Simulation summary

r²SCAN+rVV10 run on isolated tungsten adatom on an unsupported 2H-MoS2 monolayer (remark: the same atoms are lower as another defect; not checked against measurements) finished: binding energy of the free neutral atom to the sheet (positive if bound) = 2.44 eV